First-principles data

formula, symmetry, system, functional, result
tetragonal CaLaTeSe, P4/mmm, "superlattice, 1/1 stacking", GGA-PBEsol, mean density of states in a window of roughly ±0.4 eV centred on E_F 0.393 states/eV per atom; max. Γ phonon freq. (computed cell) 223.7 cm-1
Al2TeSSe, Cc, -, HSE06 hybrid DFT, atomic volume 28.8 Å3/atom